(101) surface of α-cristobalite SiO2 with 4.9 Q³ silanols/nm², band of the O-H stretch of weakly hydrogen-bonded OH bonded to Si (the higher in wavenumber of 2 such; one mode per cell) at the reacting site after the step La-O-H* + HfCl4 → La-O-HfCl3* + HCl (earlier: LaCp3 binds at O-H and loses Cp as CpH, then H2O replaces the grafted group's Cp with OH, releasing CpH (twice)), 1.6 nm² cell; r2SCAN+rVV10 (remark: such values missed their lab check in r2SCAN+rVV10; the product may have lower forms); ω_harm: 3727 cm^-1; harmonic wavenumber with deuterium substituted for hydrogen: 2715 cm^-1